Calculated properties

BaZn2 (C2/c)
functional: r²SCAN
vibrational free energy (50 K): 15 meV/atom
vibrational free energy (100 K): 6 meV/atom
vibrational free energy (200 K): -26 meV/atom
vibrational free energy (298 K): -71 meV/atom
vibrational free energy (600 K): -252 meV/atom
vibrational free energy (1000 K): -553 meV/atom

Nb5Cu4Si4 (I4/m)
functional: r²SCAN
superconducting temperature at other mu star (0.10): 0.00 K
superconducting temperature at other mu star (0.16): 0.00 K

Hg2Zn2OF6 (Fd-3m)
functional: r²SCAN
mean on site force constant (Hg): 117 N/m
mean on site force constant (Zn): 194 N/m
mean on site force constant (O): 124 N/m
mean on site force constant (F): 101 N/m

Ca(OH)2-II, conduction electrons
functional: HSE06 with spin–orbit coupling
Seebeck coefficient at 300 K (doping 1e+18 per cm³): -399 μV/K
Seebeck coefficient at 300 K (doping 1e+19 per cm³): -209 μV/K
Seebeck coefficient at 300 K (doping 1e+20 per cm³): -66 μV/K